First-principles data

AlN, hafnium–oxygen defect pair (Hf_Al–O_N), charge +1, spin 1/2, about C1 symmetry, nucleus: Al with 4 N at 1.88 to 1.90 Å, 5.32 Å from the atom with the most spin | PBEsol on HSE06 geometries | quadrupole coupling constant CQ(²⁷Al) 1.70 MHz | Voronoi spin population of the atom 0.011 electrons
corundum (Al2O3), silicon–oxygen defect pair (Si_Al–O_i), charge 0, spin 1/2, about C1 symmetry, nucleus: Al with 6 O at 1.83 to 2.03 Å, 1.85 Å from the atom with the most spin | HSE06 (remark: this charge is never the stable one) | quadrupole coupling constant CQ(²⁷Al) 9.58 MHz | quadrupolar asymmetry parameter ηQ 0.87 | Voronoi spin population of the atom -0.007 electrons | site-projected net spin of s character (PAW sphere) -0.002 electrons | l = 1 component of the spin population in the atom's PAW sphere -0.003 electrons | integrated d spin density inside the atomic PAW sphere -0.002 electrons